DFT results

crystal & space group & functional & result \\
\hline
Sr4Au9Al13 & No. 187 & r2SCAN meta-GGA & plasma frequency 3.81 eV; rms Fermi velocity 5.58 ×10⁵ m/s; resistivity times mean free path 20.1 ×10⁻¹⁶ Ω m²; lowest plasma frequency 2.66 eV; highest plasma frequency 5.43 eV; resistivity times mean free path along best axis 10.2 ×10⁻¹⁶ Ω m² \\
As2Te3O11 & No. 2 & r2SCAN+rVV10 & mean electron mass 1.10 electron masses \\
cadmium sulfite & No. 14 & r2SCAN meta-GGA & electron mass (at 5° from [10−1]) 0.70 m_e; electron mass (along b) 0.94 m_e; electron mass (at 25° from the normal to the bc plane) 1.2 m_e \\
Cu2AgAu & No. 123 & r2SCAN meta-GGA & volume 14 Å³ per atom \\
BaPtSi3 & I4mm & r2SCAN meta-GGA & colour CIELAB (L*) 72; colour CIELAB (a*) 6; colour CIELAB (b*) -2; colour CIELAB (C*) 7 \\
C16H24CaN6O10S4 & No. 2 & r2SCAN+rVV10 & electrons per atom (filled shells, H 1s) 0.5; band centre from the valence band top (filled shells, H 1s) -6.86 eV; electrons per atom (filled shells, S 3p) 3.0; band centre from the valence band top (filled shells, S 3p) -2.68 eV \\
NbSi & P212121 & r2SCAN meta-GGA & unscreened plasma energy of free electrons 2.20 eV; least unscreened plasma energy over polarisations 1.82 eV; lowest plasmon 19.98 eV; sunlight absorbed by an opaque piece 44 %; daylight through a 10 nm film 21 %; width of hyperbolic range 0.00 eV \\
Rb3CePu3S8 & R-3m & r2SCAN+rVV10 & site moments (Ce) 0.68 μB; site moments (Pu) 4.59 μB \\